First-principles data

compound & symmetry & functional & volume per atom [Å³/atom] \\
\hline
PtAu2Zn3 & P4/mmm & HISS & 15.2 \\